Simulation summary

1. NaAgSe (space group P4/nmm): PET-MAD-S 1.6+D3(BJ) (machine-learned potential) shear modulus (VRH average) 12.77 GPa, Young's modulus E in the Hill approximation 34.66 GPa, C$_{11}$ 62.58 GPa, C$_{12}$ 24.05 GPa, C$_{13}$ 32.41 GPa, C$_{33}$ 62.67 GPa
2. 2H-CuAlO$_2$: optB88-vdW lowest Γ-point phonon frequency excluding acoustic modes (imaginary reported as negative) 73.58 1/cm